First-principles data

crystal	case	functional	remark	mean IE of the two faces [eV]	depth of the conduction band minimum below the vacuum level, averaged over both faces [eV]	calculated bandgap (counting any surface states) [eV]
substrate-free HfO2 film 5 cation layers thick, cut parallel to the (111) plane of the monoclinic P21/c crystal	with 4 × (O added as a peroxide) on each face per 49 Å² cell	r2SCAN+rVV10	not checked against measurements; the k-mesh can miss a band edge	7.25	4.14	3.11